According to LAK on r²SCAN geometries, a Ga atom (bonded to 4 O; 3.17 Å from the defect) at interstitial H (charge +1; as a hydroxyl; nearest metals Ga at 2.4 Å, In at 2.6 Å, Ga at 2.7 Å, Zn at 2.9 Å and Ga at 3.2 Å) in amorphous oxide with a metal composition of In:Ga:Zn = 1:3:2 (remark: such values missed their lab check; a learned potential made the glass; the sign means little, as η is near 1) has a ⁷¹Ga NMR quadrupolar coupling parameter C_Q of -14.8 MHz.

At the r²SCAN level, the nickel silicide NiSi (Pnma, no. 62) (MnP-type structure, axes b < a < c, in uniaxial strain normal to (001), lateral lattice held) (remark: the structure may change to another form before the highest stress; past the first instability in r2SCAN) shows a relative change in volume ΔV/V0 under 20.2% tensile strain of 20.3 %, a relative change in volume ΔV/V0 under 21% tensile strain of 21.0 %, a relative change in volume ΔV/V0 under 21.8% tensile strain of 21.8 %, a relative change in volume ΔV/V0 under 22.5% tensile strain of 22.5 %, a relative change in volume ΔV/V0 under 24% tensile strain of 24.0 % and a relative change in volume ΔV/V0 under 27% tensile strain of 27.0 %.

At the LAK on r²SCAN geometries level, an O atom (bonded to 4 Ga at 1.86 to 2.30 Å) in amorphous In-Ga oxide (In:Ga = 1:5) (defect-free, quenched sample 4) (remark: such values missed their lab check; a learned potential made the glass) shows a ¹⁷O quadrupolar coupling constant C_Q of -2.95 MHz.

At the r²SCAN level, a Pd_Zr center in ordered Hf0.5Zr0.5O2 (P-1, no. 2) (an ordered alloy) shows a Bader charge on Pd for defect charge state q = 0 of 1.52 e, a Bader charge on Pd for defect charge state q = -1 of 1.32 e, a Bader charge on Pd for defect charge state q = -2 of 0.93 e, a Bader charge on Pd for defect charge state q = -3 of 0.60 e and a Bader charge on Pd for defect charge state q = -4 of 0.11 e.